First-principles data

Compound; Case; Theory; Remark; Pseudocubic lattice parameter, shortest axis [angstrom]; Intermediate pseudocubic lattice parameter [angstrom]; Long-axis lattice parameter of the pseudocubic cell [angstrom]
tetragonal (P42/nmc) HfO2 with Yb on 6.25% of the cation sites and compensating vacancies on 1.56% of the O sites; stress-free, one quasi-random Hf30Yb2O63 cell; DFT-LDA; not checked against measurements; 5.016; 5.023; 5.080
tetragonal (P42/nmc) HfO2 with Ti on 6.25% of the cation sites; clamped to the polar phase's (001) plane at -2% biaxial strain, in its own lowest orientation, one quasi-random Hf30Ti2O64 cell; r2SCAN+rVV10; "not checked against measurements; the tetragonal cell is distorted, and is tetragonal only on average"; 4.899; 5.118; 5.240
P42/nmc tetragonal HfO2 containing 6.25% yttrium and 6.25% niobium on the metal sites; lattice-matched to the polar phase's (001) plane under -2% biaxial strain, own minimum-energy orientation, cation disorder from a single Hf28Y2Nb2O64 SQS; r2SCAN+rVV10; "not checked against measurements; the tetragonal cell is distorted, and is tetragonal only on average"; 4.930; 5.135; 5.254
germanium-doped Hf0.5Zr0.5O2, monoclinic P21/c polymorph, 6.25% cation-site doping; lattice-matched to the polar phase's (111) plane under +1% biaxial strain, own minimum-energy orientation, cation disorder from a single Hf15Zr15Ge2O64 SQS; DFT (PBEsol); "not checked against measurements; the monoclinic phase is strongly distorted"; 5.065; 5.165; 5.409
nonpolar orthorhombic Pbcn polymorph of HfO2 at an Be cation fraction of 6.25% and a compensating O-vacancy site fraction of 3.12%; fully relaxed, single Hf30Be2O62 SQS; DFT (PBEsol); not checked against measurements; 4.971; 5.156; 5.610
antipolar orthorhombic Pbca HfO2 with a lanthanum cation fraction of 18.8% and a compensating oxygen-vacancy concentration of 4.69% of O sites; fully relaxed, single Hf26La6O61 SQS; DFT (PBEsol); "not checked against measurements; the antipolar phase is strongly distorted"; 5.118; 5.156; 5.282
t-ZrO2 (space group P42/nmc) with uncompensated vacancies on 1.56% of the O sublattice; epitaxially constrained to the polar phase's -2% biaxially strained (001) plane, in its own most stable orientation, Zr32O63 cell; r2SCAN meta-GGA; not checked against measurements; 4.971; 5.130; 5.178
Ti-substituted HfO2 with the tetragonal P42/nmc structure and an Ti cation fraction of 6.25%; fully relaxed, single Hf30Ti2O64 SQS; r2SCAN+rVV10; not checked against measurements; 5.045; 5.045; 5.187
monoclinic P21/c ZrO2 with 12.5% cation-site Yb doping and 3.12% of O sites vacant for charge compensation; fully relaxed, single Zr28Yb4O62 SQS; r2SCAN+rVV10; not checked against measurements; 5.169; 5.244; 5.301
monoclinic (P21/c) Hf0.5Zr0.5O2; clamped to the polar phase's (101) plane at -3% biaxial strain, in its own lowest orientation, one quasi-random Hf16Zr16O64 cell; DFT (PBEsol); "not checked against measurements; the monoclinic phase is strongly distorted"; 4.883; 5.210; 5.466
Ge-substituted Hf0.5Zr0.5O2 with the tetragonal P42/nmc structure and an Ge cation fraction of 18.8%; fully relaxed, single Hf13Zr13Ge6O64 SQS; r2SCAN meta-GGA; "not checked against measurements; the tetragonal cell is distorted, and is tetragonal only on average"; 5.000; 5.049; 5.289
(Gd,Ta)-codoped HfO2 in the non-polar Pbcn phase, with Gd on 6.25% and Ta on 6.25% of cation sites; fully relaxed, single Hf28Gd2Ta2O64 SQS; r2SCAN+rVV10; not checked against measurements; 4.933; 5.207; 5.708
tetragonal (P42/nmc) Hf0.5Zr0.5O2 with uncompensated vacancies on 4.69% of the O sites; stress-free, one quasi-random Hf16Zr16O61 cell; r2SCAN+rVV10; not checked against measurements; 5.055; 5.057; 5.172
tetragonal polymorph of HfO2 (P42/nmc); film constrained in plane to the (101) net of the polar phase, biaxially strained by +3%, in its own energetically favored orientation; DFT (PBEsol); "not checked against measurements; the tetragonal cell is distorted, and is tetragonal only on average"; 5.036; 5.168; 5.182
Ba-doped tetragonal (P42/nmc) HfO2 with Ba on 3.12% of cation sites and compensating vacancies on 1.56% of O sites; lattice-matched to the polar phase's (001) plane under +2% biaxial strain, own minimum-energy orientation, cation disorder from a single Hf31BaO63 SQS; DFT-LDA; "not checked against measurements; the tetragonal cell is distorted, and is tetragonal only on average"; 4.993; 5.078; 5.306
Ca-doped tetragonal (P42/nmc) HfO2 with Ca on 6.25% of cation sites and compensating vacancies on 3.12% of O sites; fully relaxed, single Hf30Ca2O62 SQS; r2SCAN+rVV10; "not checked against measurements; the tetragonal cell is distorted, and is tetragonal only on average"; 5.089; 5.090; 5.130
monoclinic P21/c HfO2 with 3.12% cation-site Mg doping and 1.56% of O sites vacant for charge compensation; fully relaxed, single Hf31MgO63 SQS; HSE06 hybrid DFT; not checked against measurements; 5.130; 5.168; 5.298
P42/nmc-phase Hf0.5Zr0.5O2 with 6.25% Gd and 3.12% Si cation substitution, compensated by vacancies on 1.56% of the O sites; fully relaxed, single Zr15Hf14Gd2SiO63 SQS; DFT (PBEsol); not checked against measurements; 5.079; 5.079; 5.149
monoclinic (P21/c) ZrO2 with Sn on 12.5% of the cation sites; stress-free, one quasi-random Zr28Sn4O64 cell; r2SCAN+rVV10; not checked against measurements; 5.127; 5.208; 5.310
Ge-substituted Pbca ZrO2 (antipolar orthorhombic), Ge/(all cations) = 6.25%; lattice-matched to the polar phase's (001) plane under +2% biaxial strain, own minimum-energy orientation, cation disorder from a single Zr30Ge2O64 SQS; r2SCAN meta-GGA; not checked against measurements; 4.946; 5.154; 5.425
non-polar orthorhombic (Pbcn) HfO2 with Zr on 75% of the cation sites, with the dopants filling adjacent cation planes in turn, normal to the polar phase's a axis; fully relaxed Zr24Hf8O64 supercell; DFT (PBEsol); -; 4.966; 5.197; 5.685
Er-doped tetragonal (P42/nmc) HfO2 with Er on 6.25% of cation sites and compensating vacancies on 1.56% of O sites; lattice-matched to the polar phase's (111) plane under +2% biaxial strain, own minimum-energy orientation, cation disorder from a single Hf30Er2O63 SQS; DFT-LDA; "not checked against measurements; the tetragonal cell is distorted, and is tetragonal only on average"; 5.045; 5.062; 5.141
Si-doped monoclinic ZrO2 (P21/c) with 6.25% of cation sites doped and uncompensated O vacancies on 3.12% of O sites; fully relaxed, single Zr30Si2O62 SQS; DFT-LDA; not checked against measurements; 5.112; 5.113; 5.288
antipolar orthorhombic (Pbca) Hf0.5Zr0.5O2 with Y on 3.12% of the cation sites and Ta on 3.12% of the cation sites; stress-free, one quasi-random Hf15Zr15YTaO64 cell; r2SCAN meta-GGA; not checked against measurements; 5.031; 5.085; 5.251
polar Pca2₁ ZrO2 containing Ba on 3.12% of cation sites together with compensating O-site vacancies on 1.56% of O sites; lattice-matched to the polar phase's (001) plane under -1% biaxial strain, own minimum-energy orientation, cation disorder from a single Zr31BaO63 SQS; r2SCAN meta-GGA; not checked against measurements; 5.024; 5.157; 5.255
tetragonal (P42/nmc) ZrO2 doped with Sn on 6.25% of the cation sites, plus uncompensated vacancies on 3.12% of the O sites; fully relaxed, single Zr30Sn2O62 SQS; HSE06 hybrid DFT; not checked against measurements; 5.084; 5.086; 5.211
La-doped tetragonal (P42/nmc) HfO2 with La on 12.5% of cation sites and compensating vacancies on 3.12% of O sites; lattice-matched to the polar phase's (001) plane under -2% biaxial strain, own minimum-energy orientation, cation disorder from a single Hf28La4O62 SQS; r2SCAN+rVV10; "not checked against measurements; the tetragonal cell is distorted, and is tetragonal only on average"; 4.992; 5.163; 5.252
Si-substituted Pbca ZrO2 (antipolar orthorhombic), Si/(all cations) = 6.25%; lattice-matched to the polar phase's (111) plane under 0% biaxial strain, own minimum-energy orientation, cation disorder from a single Zr30Si2O64 SQS; r2SCAN+rVV10; not checked against measurements; 5.040; 5.076; 5.233
HfO2 in the monoclinic P21/c structure with 3.12% O-site vacancies, uncompensated; fully relaxed Hf32O62 supercell; HSE06 hybrid DFT; not checked against measurements; 5.122; 5.171; 5.294
antipolar orthorhombic Pbca HfO2 with a strontium cation fraction of 3.12% and a compensating oxygen-vacancy concentration of 1.56% of O sites; lattice-matched to the polar phase's (111) plane under +1% biaxial strain, own minimum-energy orientation, cation disorder from a single Hf31SrO63 SQS; DFT-LDA; not checked against measurements; 4.991; 5.044; 5.214
Si-doped monoclinic ZrO2 (P21/c) with 3.12% of cation sites doped and uncompensated O vacancies on 1.56% of O sites; fully relaxed, single Zr31SiO63 SQS; DFT (PBEsol); not checked against measurements; 5.121; 5.181; 5.307
antipolar orthorhombic (Pbca) ZrO2 with Sn on 3.12% of the cation sites; stress-free, one quasi-random Zr31SnO64 cell; r2SCAN meta-GGA; not checked against measurements; 5.044; 5.097; 5.267